{"formula": "IF7", "sg": "Pmn21", "xc": "r2SCAN+rVV10", "cell volume per atom [Å^3/atom]": 13.7}
{"formula": "HfNCl", "sg": "Pmmn", "xc": "PBE+D3", "cell volume per atom [Å^3/atom]": 19.3}